First-principles data

transition-state theory on rev-vdW-DF2//r2SCAN+rVV10 (no better than guessing on published processes) predicts that the initial uptake of HfCl4 after the inhibitor acetic acid (100 Pa; a layer with a one-molecule gap in each cell wherever it stays) on amorphous Si3N4 with 4.3 NH2 and 4.3 NH per nm² versus amorphous SiO2 with 4.1 OH per nm² (precursor at 10 Pa) (remark: this method missed its lab check on sticking probabilities; first steps on ideal surfaces, not a film's selectivity; one patch of a glass that a learned potential made; the slab has a lower form; this approach missed its lab check on selectivity; uptake on Si3N4 may be too high; uptake on SiO2 may be too low) has a log10 of the uptake rate ratio of Si3N4 to SiO2 at 150 °C of 1.4.